formula & space group & functional & volume per atom [Å3/atom] \\
\hline
HgIn2Se3 & R3m, rhombohedral & r²SCAN+rVV10 & 29.5 \\